DFT results

Al₇BN₈ (space group Cm), Fe substituting for Al, ordered-alloy cell, site 4b, N coordination number 4, mean interatomic distance to these N atoms 1.90 Å
functional: r2SCAN
remark: this charge state isn't settled
iron Bader net charge at a total defect charge of +2: 1.55 e